First-principles data

Formula	Case	Functional	Remark	Substitution energy [eV]
WC-type ZrTe	Mn on the Zr site (Mn_Zr), sublattice concentration 1/18	MACE-MPA-0 (machine-learned potential)	-	2.11
fluorite-type Sn2Pt	Sb on the Pt site (Sb_Pt), sublattice concentration 1/8	OFR2	doubtful: it includes the strain energy of another functional's geometry	3.02